Calculated properties

PtTe (R-3m), uniaxial strain ε = +2.4% along [1-100] by r²SCAN+D3(BJ) -> lattice parameter along the a axis 4.017 Å, cell length c 20.02 Å, ρ 11.70 g/cm³, mean nearest-neighbour distance 2.603 Å, smallest first-neighbour distance of platinum 2.603 Å, maximum first-shell bond length around platinum 2.736 Å; vs observed: unstrained PtTe (ZrCl type, R-3m): a = 3.963, c = 19.983 Å (monoclinic structure described in idealised rhombohedral symmetry, hexagonal axes)
MgBe5S2Te4 (P3m1), -3% uniaxial strain along [0001] by HSE -> lattice parameter along the a axis 3.914 Å, cell length c 18.79 Å, ρ 4.289 g/cm³, mean nearest-neighbour distance 2.286 Å, smallest first-neighbour distance of tellurium 2.369 Å, maximum first-shell bond length around tellurium 2.625 Å
La2AuAg3 (Pmm2) by r²SCAN -> lattice parameter along the a axis 3.715 Å, unit-cell edge length b 4.778 Å, cell length c 8.305 Å, ρ 8.994 g/cm³, mean nearest-neighbour distance 2.929 Å, smallest first-neighbour distance of lanthanum 3.273 Å
CsRbCa2AsSb (P4mm) by r²SCAN -> lattice parameter along the a axis 5.276 Å, cell length c 8.476 Å, ρ 3.486 g/cm³, mean nearest-neighbour distance 3.292 Å, mean interatomic distance between cesium and its 14 nearest neighbouring atoms 4.156 Å, mean interatomic distance between rubidium and its 14 nearest neighbouring atoms 4.183 Å